DFT results

At the transition-state theory on r2SCAN+rVV10 level, the etch step (*O)3SiBr + HF(g) → (*O)2SiBrF + *OH (HF breaking the Si-O back bond) on α-cristobalite SiO$_{2}$(101) at a single-silanol coverage of 4.9 groups/nm² (1.63 nm² surface cell) (remark: this method missed its lab check on barriers) shows a log10 reaction rate (s⁻¹ per free site, from gas, 1 Torr, 250 °C) of -6.7, a log10 reaction rate (s⁻¹ per free site, from gas, 1 Torr, 600 °C) of -3.1, a common logarithm of the rate coefficient in s⁻¹ for crossing the barrier from the adsorbed state at 25 °C of -13.4, a common logarithm of the rate coefficient in s⁻¹ for crossing the barrier from the adsorbed state at 250 °C of -2.4 and a common logarithm of the rate coefficient in s⁻¹ for crossing the barrier from the adsorbed state at 600 °C of 3.4.

According to transition-state theory on rev-vdW-DF2//r2SCAN+rVV10, the reaction AsH3(g) → AsH2* + H* (dissociative adsorption) at the two atoms of one dimer (bare Si and bare Si) on clean Si(001)-2×1 with −1.5% in-plane biaxial strain (2.29 nm² surface cell) (remark: r2SCAN+rVV10 missed its lab check on barriers) has a base-10 logarithm of the per-site rate (s⁻¹, per free site) of barrier crossing from the gas at 1 Torr and 400 °C of 4.1, a base-10 logarithm of the per-site rate (s⁻¹, per free site) of barrier crossing from the gas at 1 Torr and 600 °C of 3.8, a base-10 logarithm of the per-site rate (s⁻¹, per free site) of barrier crossing from the gas at 1 Torr and 800 °C of 3.6, a base-10 logarithm of the per-site rate (s⁻¹, per free site) of barrier crossing from the gas at 1 Torr and 1000 °C of 3.5, a log10 of the rate coefficient in s⁻¹ for crossing the barrier out of the adsorbed state at 400 °C of 8.8 and a log10 of the rate coefficient in s⁻¹ for crossing the barrier out of the adsorbed state at 600 °C of 9.7.

According to transition-state theory on r2SCAN+rVV10, the reaction CH3(g) + H* → CH4(g) (abstraction by a radical) at a surface Si atom at a step's edge on H-covered 4H-SiC(000-1) with bilayer steps (2.62 nm² cell) (remark: this method missed its lab check on barriers) has a base-10 logarithm of the per-site rate (s⁻¹, per free site) of barrier crossing from the gas at 1 Torr and 1100 °C of 3.8, a base-10 logarithm of the per-site rate (s⁻¹, per free site) of barrier crossing from the gas at 1 Torr and 1350 °C of 4.0 and a base-10 logarithm of the per-site rate (s⁻¹, per free site) of barrier crossing from the gas at 1 Torr and 1600 °C of 4.1.

At the transition-state theory on HSE06-D3(BJ)//r2SCAN+rVV10 with a ωB97M-V cluster correction level, the etch step (*Ge)2(*GeF)SiF + HF(g) → (*Ge)(*GeF)SiF2 + *GeH (HF breaking the Si-Ge back bond) on fluorine-passivated Si$_{0.5}$Ge$_{0.5}$(100)-2×1 surface with a single F bonded to every dimer atom (1.22 nm² slab cell, reaction at the Si with starting bonds of 1.59 Å to F and 2.38, 2.38 and 2.46 Å to Ge, of which the 2.38 Å one is cleaved) (remark: r2SCAN+rVV10 missed its lab check on barriers; one random arrangement of the alloy) shows a log10 reaction rate (s⁻¹ per free site, from gas, 1 Torr, 25 °C) of -16.5, a log10 reaction rate (s⁻¹ per free site, from gas, 1 Torr, 250 °C) of -8.2, a log10 reaction rate (s⁻¹ per free site, from gas, 1 Torr, 600 °C) of -3.7, a common logarithm of the rate coefficient in s⁻¹ for crossing the barrier from the adsorbed state at 25 °C of -14.6, a common logarithm of the rate coefficient in s⁻¹ for crossing the barrier from the adsorbed state at 250 °C of -2.9 and a common logarithm of the rate coefficient in s⁻¹ for crossing the barrier from the adsorbed state at 600 °C of 3.3.

According to transition-state theory on HSE06-D3(BJ)//r2SCAN+rVV10, the reaction PH3(g) → PH2* + H* (dissociative adsorption) at the two atoms of one dimer (bare Ge and bare Ge) on clean Ge(001)-(2×1) (2.56 nm² surface cell) (remark: r2SCAN+rVV10 missed its lab check on barriers) has a base-10 logarithm of the per-site rate (s⁻¹, per free site) of barrier crossing from the gas at 1 Torr and 300 °C of 3.4, a base-10 logarithm of the per-site rate (s⁻¹, per free site) of barrier crossing from the gas at 1 Torr and 400 °C of 3.2, a base-10 logarithm of the per-site rate (s⁻¹, per free site) of barrier crossing from the gas at 1 Torr and 500 °C of 3.1, a log10 of the rate coefficient in s⁻¹ for crossing the barrier out of the adsorbed state at 300 °C of 4.5, a log10 of the rate coefficient in s⁻¹ for crossing the barrier out of the adsorbed state at 400 °C of 5.6 and a log10 of the rate coefficient in s⁻¹ for crossing the barrier out of the adsorbed state at 500 °C of 6.5.